Calculated properties

Ba2SO in Pmma, P2/m site ordering, fraction of unlike pairs = 50% by HSE (remark: doubtful: a label or description may not fit the structure that was computed) => energy relative to the Pnnm order 4.786 meV/atom